BEEF-vdW predicts that the neutral V_{Co} defect in orthorhombic HfCoAs [Pnma] (24-atom cell, from the pure elements) (remark: doubtful: it includes the strain energy of another functional's geometry) has an E_f of 0.83 eV.

PBEsol gives the neutral H_{i} defect in monoclinic Nb5SiAs2 [C2/c] (32-atom cell, from the pure elements) (remark: doubtful: it relaxed to a cell whose proportions differ from the given one's by over 8%) an E_f of -0.02 eV.

HSE06 gives the neutral C_{i} defect in rhombohedral Fe5Al2 [R-3m] (28-atom cell, Fe-rich) (remark: doubtful: it includes the strain energy of another functional's geometry) an E_f of 2.08 eV.

PET-MAD-S 1.6 (machine-learned potential) gives the neutral N_{i} defect in monoclinic Hf3TiC2N2 [C2/m] (48-atom cell, from the pure elements) an E_f of 2.37 eV.

LDA gives the neutral Ag_{Sn} defect (site 2 of 3) in tetragonal La2Ag3CuSn4 [P-4m2] (30-atom cell, from the pure elements) (remark: doubtful: it includes the strain energy of another functional's geometry) an E_f of 0.53 eV.

HSE06 predicts that the neutral W_{i} defect in monoclinic AgBiW2O8 (silver bismuth tungstate) [C2/m] (24-atom cell, from the pure elements) (remark: doubtful: it includes the strain energy of another functional's geometry) has an E_f of 4.63 eV.

HSE06 predicts that the neutral V_{Te} defect (site 1 of 3) in orthorhombic Cd6STe5 [C222] (24-atom cell, from the pure elements) (remark: doubtful: it includes the strain energy of another functional's geometry) has an E_f of 2.75 eV.

PBEsol gives the neutral V_{Mg} defect in orthorhombic MgCu2O4 [Imma] (28-atom cell, from the pure elements) (remark: doubtful) an E_f of 7.70 eV.